Computed values

Calculations on In3AlP4 (space group I-42m, no. 121) with RPBE yield a volume of 26 Å³ per atom.